First-principles data

PET-OMat-S (machine-learned potential) gives Ti3In3Al2 [#189] a lowest optical phonon at the zone centre (negative if imaginary) of 75.59 cm⁻¹.

DFT-PBEsol predicts that ScHfRuCo [#216] has a lowest optical phonon at the zone centre (negative if imaginary) of 161.2 cm⁻¹.